First-principles data

ScIn3O6 in #206 was studied in DFT (r2SCAN), where its bulk elastic modulus equals 170 GPa.
a (001)-oriented layered perovskite Ca3Ti2O7 surface was studied in DFT (r2SCAN), where its surface formation energy equals 1.14 J m-2.